Simulation summary

solid Fe3(CO)9S2, molecular crystal, space group P-1, 2 formula units per primitive cell; r2SCAN+rVV10//rev-vdW-DF2 (remark: the same calculation in rev-vdW-DF2 missed its lab check on differences between like compounds); ΔE_sub (static, no vibrations) 125.3 kJ/mol; ΔH_sub(298 K) 120.6 kJ/mol
solid Fe(C7H5Cl2)(C5H5) (C7H5Cl2 has SMILES ClC(Cl)=C[c-]1cccc1), molecular crystal, space group P21/c, 4 formula units per primitive cell; rev-vdW-DF2 (remark: this method missed its lab check on differences between like compounds; this functional's sublimation energies depend on the pseudopotentials); ΔE_sub (static, no vibrations) 106.3 kJ/mol; ΔH_sub(298 K) 101.2 kJ/mol; energy required to separate the crystal into isolated molecules frozen at their crystal geometry 108.1 kJ/mol; molecular relaxation energy (gas-phase minimum minus isolated molecule at its crystal geometry) -1.7 kJ/mol
sublimation 1/2 Zn2(C7H21N2SSi2)2(Me)2(s) → ZnC8H24N2SSi2(g) (C7H21N2SSi2 has SMILES C[S+]([N-][Si](C)(C)C)[N-][Si](C)(C)C), molecular crystal, space group P21/c, 4 formula units per primitive cell; r2SCAN+rVV10//rev-vdW-DF2 (remark: the same calculation in rev-vdW-DF2 missed its lab check on differences between like compounds); ΔE_sub (static, no vibrations) 122.2 kJ/mol; Δ_subH at 298 K (approximated by static Δ_subE − 2RT) 117.2 kJ/mol
solid Y(ptac)3(bipy), molecular crystal, space group P-1, 2 formula units per primitive cell, hypothetical packing copied from the Er analogue; rev-vdW-DF2 (remark: this method missed its lab check on differences between like compounds; this functional's sublimation energies depend on the pseudopotentials); ΔE_sub (static, no vibrations) 208.7 kJ/mol; Δ_subH at 298 K (approximated by static Δ_subE − 2RT) 203.8 kJ/mol; energy required to separate the crystal into isolated molecules frozen at their crystal geometry 225.7 kJ/mol; molecular relaxation energy (gas-phase minimum minus isolated molecule at its crystal geometry) -16.9 kJ/mol
solid Lu(C15H26NSi)(C4H14NSi2)2 (C15H26NSi has SMILES Cc1c(C)c(C)[c-]([Si](C)(C)N2CCCC2)c1C, C4H14NSi2 has SMILES C[SiH](C)[N-][SiH](C)C), molecular crystal, space group P21/c, 4 formula units per primitive cell; r2SCAN-D4//rev-vdW-DF2 (remark: the same calculation in rev-vdW-DF2 missed its lab check on differences between like compounds); ΔE_sub (static, no vibrations) 145.0 kJ/mol; Δ_subH at 298 K (approximated by static Δ_subE − 2RT) 140.1 kJ/mol; static sublimation energy (D4 dispersion term only) 105.9 kJ/mol
solid Mn(C12H28NP2S2)2 (C12H28NP2S2 has SMILES CC(C)P(=S)(N=P([S-])(C(C)C)C(C)C)C(C)C), molecular crystal, space group P-1, 2 formula units per primitive cell; r2SCAN-D4//rev-vdW-DF2 (remark: the same calculation in rev-vdW-DF2 missed its lab check on differences between like compounds); ΔE_sub (static, no vibrations) 185.9 kJ/mol; Δ_subH at 298 K (approximated by static Δ_subE − 2RT) 180.9 kJ/mol; static sublimation energy (D4 dispersion term only) 129.8 kJ/mol
solid Ti(C3H9SSi)2(C5H5)2 (C3H9SSi has SMILES C[Si](C)(C)[S-]), molecular crystal, space group P21/c, 8 formula units per primitive cell; r2SCAN+rVV10//rev-vdW-DF2 (remark: the same calculation in rev-vdW-DF2 missed its lab check on differences between like compounds); ΔE_sub (static, no vibrations) 138.6 kJ/mol; Δ_subH at 298 K (approximated by static Δ_subE − 2RT) 133.7 kJ/mol
solid Ga(C7H14NOS)3 (C7H14NOS has SMILES CC(C)N(C(=O)[S-])C(C)C), molecular crystal, space group P-1, 2 formula units per primitive cell, hypothetical packing copied from the In analogue; rev-vdW-DF2 (remark: this method missed its lab check on differences between like compounds; the molecule's bonding changes as it leaves the crystal; this functional's sublimation energies depend on the pseudopotentials); ΔE_sub (static, no vibrations) 180.4 kJ/mol; ΔH_sub(298 K) 176.7 kJ/mol; energy required to separate the crystal into isolated molecules frozen at their crystal geometry 208.2 kJ/mol; molecular relaxation energy (gas-phase minimum minus isolated molecule at its crystal geometry) -27.7 kJ/mol
BiRh(O2CCF3)4(s), molecular crystal, space group Pna21, 4 formula units per primitive cell; PBE0-D4//rev-vdW-DF2 (remark: the same calculation in rev-vdW-DF2 missed its lab check on differences between like compounds); ΔE_sub (static, no vibrations) 137.0 kJ/mol; Δ_subH at 298 K (approximated by static Δ_subE − 2RT) 132.1 kJ/mol; static sublimation energy (D4 dispersion term only) 138.7 kJ/mol
the sublimation Ho(O2CtBu)3(s) → Ho(O2CtBu)3(g), chain structure, space group P63/m, an ordered model of a disordered crystal; r2SCAN+rVV10//rev-vdW-DF2 (remark: the same calculation in rev-vdW-DF2 missed its lab check on differences between like compounds; the volume may be wrong, to judge by measurements); ΔE_sub (static, no vibrations) 276.5 kJ/mol; ΔH_sub(298 K) 270.2 kJ/mol
solid Bi(C15H39N4Si3) (C15H39N4Si3 has SMILES C[Si](C)(C)[N-]CCN(CC[N-][Si](C)(C)C)CC[N-][Si](C)(C)C), molecular crystal, space group R-3, 2 formula units per primitive cell; r2SCAN-D4//rev-vdW-DF2 (remark: the same calculation in rev-vdW-DF2 missed its lab check on differences between like compounds); ΔE_sub (static, no vibrations) 126.9 kJ/mol; ΔH_sub(298 K) 123.0 kJ/mol; static sublimation energy (D4 dispersion term only) 93.0 kJ/mol
solid Sn(S2CNEt2)4, molecular crystal, space group C2/c, 2 formula units per primitive cell; rev-vdW-DF2 (remark: this method missed its lab check on differences between like compounds; this functional's sublimation energies depend on the pseudopotentials); ΔE_sub (static, no vibrations) 257.1 kJ/mol; ΔH_sub(298 K) 253.0 kJ/mol; energy required to separate the crystal into isolated molecules frozen at their crystal geometry 274.0 kJ/mol; molecular relaxation energy (gas-phase minimum minus isolated molecule at its crystal geometry) -16.8 kJ/mol
solid Ga(C9H15N2)2(Me) (C9H15N2 has SMILES CC(C)(C)NCc1ccc[n-]1), molecular crystal, space group P21/c, 8 formula units per primitive cell, hypothetical packing copied from the Al analogue; PBE0-D4//rev-vdW-DF2 (remark: the same calculation in rev-vdW-DF2 missed its lab check on differences between like compounds); ΔE_sub (static, no vibrations) 123.5 kJ/mol; Δ_subH at 298 K (approximated by static Δ_subE − 2RT) 118.6 kJ/mol; static sublimation energy (D4 dispersion term only) 128.8 kJ/mol
sublimation 1/2 Al2(C11H21N3Si2)2(Me)2(s) → AlC12H24N3Si2(g) (C11H21N3Si2 has SMILES C[Si](C)(C)N=c1cccc([N-][Si](C)(C)C)[n-]1), molecular crystal, space group P21/c, 4 formula units per primitive cell; rev-vdW-DF2 (remark: this method missed its lab check on differences between like compounds; this functional's sublimation energies depend on the pseudopotentials); ΔE_sub (static, no vibrations) 328.3 kJ/mol; Δ_subH at 298 K (approximated by static Δ_subE − 2RT) 323.4 kJ/mol
solid Mg(C14H29N2Si)2 (C14H29N2Si has SMILES C[Si](C)(CN1CCCCC1)[N-]C1CCCCC1), molecular crystal, space group P2/c, 4 formula units per primitive cell; r2SCAN-D4//rev-vdW-DF2 (remark: the same calculation in rev-vdW-DF2 missed its lab check on differences between like compounds); ΔE_sub (static, no vibrations) 151.5 kJ/mol; Δ_subH at 298 K (approximated by static Δ_subE − 2RT) 146.6 kJ/mol; static sublimation energy (D4 dispersion term only) 111.7 kJ/mol
sublimation Ga3(CH2SiMe3)6(N3)3(s) → Ga3(CH2SiMe3)6(N3)3(g) (CH2SiMe3 has SMILES C[Si](C)(C)[CH2-]), molecular crystal, space group P-1, 2 formula units per primitive cell; r2SCAN-D4//rev-vdW-DF2 (remark: the same calculation in rev-vdW-DF2 missed its lab check on differences between like compounds); ΔE_sub (static, no vibrations) 156.5 kJ/mol; Δ_subH at 298 K (approximated by static Δ_subE − 2RT) 151.6 kJ/mol; static sublimation energy (D4 dispersion term only) 121.3 kJ/mol